Computed values

With RPBE, we obtain for TaAl₂ (Fm3̄m, No. 225) an electronic density of states near the Fermi level (within about 0.2 eV) of 1.052 states/eV per atom and an average Fermi velocity of 3.648 10⁵ m/s.
With PET-OMAD-S (machine-learned potential), we obtain for Zn₂SnGeO₆ (R3, No. 146) a bulk modulus K of 196 GPa.
Calculations on Ti3SiO8 (Cmmm) with SevenNet-l3i5+D3(BJ) (machine-learned potential) yield a volume per atom of 9.8 Å3/atom.
With PET-OMAD-S (machine-learned potential), we obtain for HfTiMoN₃ (P3m1, No. 156) an enthalpy of formation of -1.37 eV atom⁻¹.